Calculated properties

r2SCAN meta-GGA run on BiHfIrO6 (P-31c) finished: mean spins with what they induce (Ir) = 1.98 μB
r2SCAN meta-GGA run on ZrTaRu2 (P4/mmm) finished: states at Fermi level with spin-orbit coupling = 0.66 per eV per atom, cohesive energy with spin-orbit coupling = 6.86 eV/atom